Computed values

* interstitial hydrogen near the interface between SiO2 and Si(111), 9.0 Å into the Si from interface 2, bonded to 2 Si at charge +1, bonded to 1 Si at charge -1: HSE06 (remark: one site in one model; this method missed its lab check) isotropic part of the 29Si hyperfine tensor at the atom with the largest spin, charge state 0 -112.5 MHz